formula & case & theory & remark & result \\
\hline
clean tungsten (110) surface & reaction SiH2(NEt2)2 → SiH(NEt2)2* + H* (SiH2(NEt2)2 = bis(diethylamino)silane) at a full inhibitor layer of butanethiol (bound by BuSH → C4H9S* + ½ H2; 6.1 per nm²), less one molecule per cell,, in-plane cell area 1.48 nm², pressure of the gas 10 Pa & transition-state theory on optB88-vdW//r2SCAN+rVV10 & not checked against measurements; from a constrained structure, not a true saddle; the inhibitors move aside, over an unknown barrier; the reference layer relaxed to a lower form; the top may be a constrained point on the way into the layer; with estimated vibrations & Arrhenius activation energy of the reaction from the adsorbed state at 250 °C 3.80 eV; log10 of the forward rate constant from the adsorbed state (s⁻¹) at 250 °C -24.7; lg of the reactive collision probability at the surface at 250 °C -36.4 \\
adsorbate-free amorphous HfO2 & reaction Ru(tmm)(CO)3 → Ru(tmm)(CO)2* + CO (Ru(tmm)(CO)3 = tricarbonyl(trimethylenemethane)ruthenium) at a full inhibitor layer of aniline (bound by aniline → C6H6N* + H*; 1.7 per nm²), less one molecule per cell,, in-plane cell area 1.19 nm², pressure of the gas 10 Pa & transition-state theory on r2SCAN+rVV10 & not checked against measurements; one patch of a glass that a learned potential made; the reference layer relaxed to a lower form; with estimated vibrations & Arrhenius activation energy of the reaction from the adsorbed state at 250 °C 1.47 eV; log10(A / s⁻¹) for the reaction from the adsorbed state at 250 °C 13.1; log10 of the forward rate constant from the adsorbed state (s⁻¹) at 250 °C -1.0; log10 of the rate constant of the reverse reaction in s⁻¹ at 250 °C 7.9; kB T² d ln k_des/dT for the gaseous product at 250 °C 0.40 eV; log10 of the prefactor of desorption of the gaseous product in s⁻¹ at 250 °C 15.0 \\
bare Ru(0001) & reaction C4H7O2* + H2 → nPrCOOH + H* at a full inhibitor layer of butanoic acid (bound by nPrCOOH → C4H7O2* + ½ H2; 6.3 per nm²), 1.57 nm² cell, gas at 10 Pa & transition-state theory on r2SCAN+rVV10 & this method missed its lab check on layers' densities and losses & Arrhenius activation energy of the reaction from the adsorbed state at 250 °C 0.89 eV; log10(A / s⁻¹) for the reaction from the adsorbed state at 250 °C 12.8; log10 of the forward rate constant from the adsorbed state (s⁻¹) at 250 °C 4.2; log10 of the rate constant of the reverse reaction in s⁻¹ at 250 °C 11.3; kB T² d ln k_des/dT for the gaseous product at 250 °C 1.43 eV; log10 of the prefactor of desorption of the gaseous product in s⁻¹ at 250 °C 20.4 \\
OH-terminated amorphous SiO2 (4.1 OH nm⁻²) & reaction C4H7O2* + H2 → nPrCOOH + H* at a full inhibitor layer of butanoic acid (bound by nPrCOOH + OH* → C4H7O2* + H2O; 3.4 per nm²), in-plane cell area 1.45 nm², pressure of the gas 10 Pa & transition-state theory on optB88-vdW//r2SCAN+rVV10 & r2SCAN+rVV10 missed its lab check on layers' densities and losses; a lower path may exist; one patch of a glass that a learned potential made; the saddle covers only part of the step; the slab has a lower form & Arrhenius activation energy of the reaction from the adsorbed state at 250 °C 1.62 eV; log10 of the forward rate constant from the adsorbed state (s⁻¹) at 250 °C -5.9; log10 of the rate constant of the reverse reaction in s⁻¹ at 250 °C 4.4; lg of the reactive collision probability at the surface at 250 °C -17.9 \\